Computed values

Calculations on a Ca atom occupying a Mg lattice site in monoclinic MgCdZnO3 (space group C2/m) (1 out of 6) with r²SCAN yield a lattice constant a of 13.83 Å, a lattice constant b of 3.111 Å, a lattice constant c of 6.299 Å, a mean distance from the doped site to its 6 nearest neighbours of 2.323 Å and a change in volume per atom of 1.869 %.